Formula; Space group; Case; Functional; Remark; Result
diamond (carbon); -; diffusion of carbon-site germanium via carbon vacancies, path: the lowest for long-range travel, charge -2; DFT-HSE06; the same calculation in r2SCAN missed its lab check; "ΔP_min, lowest principal value of the transition-state elastic dipole tensor less the orientational average of the ground-state one (P > 0 for expansion) -24.8 eV; intermediate principal value of the saddle-point elastic dipole tensor relative to the orientation-averaged ground state (positive = expansive) 24.4 eV; highest principal value of the activation elastic dipole tensor (saddle point minus orientation-averaged ground state, positive for expansion) 46.1 eV"
free pair of neutral sulfur and palladium atoms; -; collision: head-on, energy: CM frame, electronic state: lowest found; scalar-relativistic r2SCAN; not checked against measurements; "distance of closest approach at 1 eV 1.631 Å; distance of closest approach at 3 eV 1.566 Å; distance of closest approach at 10 eV 1.429 Å; distance of closest approach at 30 eV 1.239 Å; distance of closest approach at 100 eV 1.002 Å; distance of closest approach at 300 eV 0.789 Å"
interstitial H near the Si0.5Ge0.5/Si(001) heterointerface, Si0.5Ge0.5 coherent with the Si substrate; -; distance from interface 1 1.4 Å into Si0.5Ge0.5, charge +1 structure bonded to 1 Ge + 1 Si, charge -1 structure bonded to 1 Si; DFT-HSE06; one site in one model; "net spin magnetic moment in charge state -1 0.00 μ_B; minimum bond length at the H atom (H–Si bond), charge state -1 1.646 Å; intrinsic atomic orbital charge, H atom, q = -1 -0.22 e"
a-Si3N4 surface bearing 4.3 NH2 groups and 4.3 NH groups per nm²; -; "HfI4 adsorbed on a full inhibitor layer of acetylacetone (enol) (bound by Hacac + NH2* → C5H7O2* + NH3; 3.4 per nm²), less one molecule per cell,, in-plane cell area 1.16 nm²"; HSE06-D3(BJ)//r2SCAN+rVV10; "not checked against measurements; one patch of a glass that a learned potential made; the slab has a lower form"; molecular E_ads, negative for exothermic adsorption -1.79 eV
bulk antipolar orthorhombic (Pbca) ZrO2; -; -; LDA on r2SCAN+rVV10 geometries; not checked against measurements; energy above the bulk monoclinic (P21/c) polymorph 26.4 meV per cation
α-Al2O3; R-3c; F on O's site next to N on O's site, in its lowest form at each charge; DFT-r2SCAN; "the supercell may bias an open shell's anisotropy; not checked against measurements"; "min eig(Pij), elastic dipole tensor, q = +1, EF − E_VBM = 0 (positive for expansion) -0.6 eV; intermediate principal double-force moment of the defect (elastic dipole, positive = expansive), charge +1, Fermi level at the top of the valence band 6.6 eV; P1 in the +1 charge state for EF = Ev (elastic dipole principal values ordered P1 ≥ P2 ≥ P3, positive for dilatation of the crystal) 12.6 eV"
CCHC(O)CHCC/Mo(110); -; -; rev-vdW-DF2; -; "sum of net atomic Bader charges over the adsorbate -2.80 e; Δφ on adsorption at 1.12 nm² per adsorbate -0.20 eV; maximum harmonic vibrational wavenumber of the adsorbate 3088 cm-1"
amorphous HfO2 film surface with an areal OH density of 6.7/nm²; -; "reaction Hf(NMe2)4 → HfC8H24N4(H)* (in which the surface's O-H bond parts, with what it took from the surface in brackets; Hf(NMe2)4 = tetrakis(dimethylamido)hafnium) at a full inhibitor layer of aniline (bound by aniline + OH* → C6H6N* + H2O; 4.2 per nm²), 1.19 nm² periodic slab, gas held at 10 Pa"; transition-state theory on HSE06-D3(BJ)//r2SCAN+rVV10; "not checked against measurements; a product has no bond to the surface, and might desorb; one patch of a glass that a learned potential made; with estimated vibrations"; decadic logarithm of the reverse reaction rate constant, k in s⁻¹, at 250 °C 4.1
the aqueous cleavage of the Ge-O bond of Ge(OH)F2-OGe(OH)3 (a cluster model of GeO2) by H3PO4; -; 3 further explicit waters, etchant at 1 mol/L, associative path; PBE0-D3(BJ)/SMD//B3LYP-D4; "this method missed its lab check; in ωB97M-V/SMD it lies below a neighboring minimum, so is no barrier from that side"; ΔG(TS4) vs. separated reactants (2 H transfers, 25 °C) -1.2 kJ mol⁻¹
dissociative (e,2e) ionization of gas-phase Ca(OH) to OH⁺ and neutral Ca; -; -; CCSD(T)//ωB97X-D3(BJ); not checked against measurements; thermochemical threshold Eth(0 K) 16.98 eV
reaction Mo(HN(CH3)2)(N(CH3)2)(NH2)* → Mo(N(CH3)2)(NH2)* + HN(CH3)2* on Mo/N-terminated β-Mo2N(001); -; -; r2SCAN+rVV10//rev-vdW-DF2; "the same calculation in rev-vdW-DF2 missed its lab check; only an estimate, as no saddle converged"; activation energy from the adsorbed reactant 0.85 eV
gaseous SiF3(NEtMe); -; name: (ethylmethylamino)trifluorosilane; ωB97M-V//ωB97X-D3(BJ); not checked against measurements; "vertical ionization energy 9.40 eV; adiabatic ionization energy (AIE) 8.80 eV"